[r2SCAN+rVV10 on rev-vdW-DF2 geometries] bare TiN(100), ordered monolayer of the thiol C11H22S (R-SH → RS* + ½ H2, R = undec-10-enyl) (remark: this kind of calculation missed its lab check): surface coverage that minimizes the energy per molecule (out of 3.2, 3.74 and 4.48) = 3.20 molecules/nm²
[transition-state theory on HSE06-D3(BJ)//r2SCAN+rVV10] a-Si3N4 surface model with 4.3 NH2 sites and 4.3 NH sites per nm², etch step (*N)SiF3 + HF(g) + H2O(g) → *NH + H2O(g) + SiF4(g) (HF breaking the last Si-N back bond, with H2O as the proton's relay; once the site has reacted with 2 HF), at the Si that starts bonded to F at 1.58, F at 1.58, F at 1.58 and N at 1.67 Å, whose 1.67 Å bond breaks, 1.16 nm² cell (remark: r2SCAN+rVV10 missed its lab check on barriers; a proton is already shared or passed in the adsorbed state; its edge-sharing tetrahedra may be unusually reactive; one patch of a glass that a learned potential made; one site of one small amorphous model; the surface is metastable, as it has a lower form): log10 of the elementary-step rate constant in s⁻¹ from the adsorbed state at T = 25 °C = -13.3, log10 of the elementary-step rate constant in s⁻¹ from the adsorbed state at T = 250 °C = -2.7, log10 of the elementary-step rate constant in s⁻¹ from the adsorbed state at T = 600 °C = 2.9
[HSE06] an O vacancy near the interface of amorphous SiO2 on β-Ga2O3(-201), 1.7 Å into the β-Ga2O3 from interface 2, at a site bonded to 3 Ga, Fermi level at the VBM of β-Ga2O3, against O2 molecules (remark: one site in one model; a nearby site is lower; a lower state of another sort isn't counted; not converged with the cell's size; not checked against measurements): formation energy, charge state +2 = -2.07 eV
[r2SCAN + T-matrix and Boltzmann transport] wurtzite gallium(III) nitride (P63mc, no. 186), Fe_i center, charge +2, 4 unpaired electrons, no free-carrier scattering, 1e20 defects/cm³, averaged over directions (remark: this method missed its lab check on dopants that give free carriers; the defect's scattering is probably a little low; leaves out scattering by the defect's spin or reorientation): LTC at 300 K with a 20 nm boundary MFP = 14.0 W/m-K, LTC at 300 K with a 100 nm boundary MFP = 26.8 W/m-K, LTC at 300 K with a 1000 nm boundary MFP = 47.1 W/m-K